Crystal, Space group, System, Theory, Result
Ru6Ge2Si, No. 174, with the lattice vectors of Pd6Ge2Si, DFT-PBEsol, mean nearest-neighbour (NN) spacing 2.418 Å; mean radius of the first coordination shell around the ruthenium site 2.690 Å
Sn2GeSiO8, No. 82, -, DFT-PBE, E_f -1.8 eV/atom